formula, symmetry, case, functional, E_f [eV]
RhPd2In4, I4/mmm, "neutral Pd vacancy, 28-atom cell, from the pure elements", PET-OMat-S (machine-learned potential), 0.81